Crystal & Symmetry & Case & Theory & Result \\
\hline
MoReSn$_2$S$_8$ & No. 187 & - & r2SCAN-L & density of states within about 0.4 eV of the Fermi level 0.241 states/eV per atom \\
Fr$_2$AgAuCl$_6$ (1 0 0) & No. 139 & t$_{film}$ = 14.5 Å & HISS & ionization potential 7.41 eV \\